Simulation summary

- PbSi₂Ge₂O₉ in Ama2: BEEF-vdW (remark: doubtful: it includes the strain energy of another functional's geometry) energy of mixing from PbSi4O9 and PbGe4O9 in the P-6c2 structure 27.99 meV/atom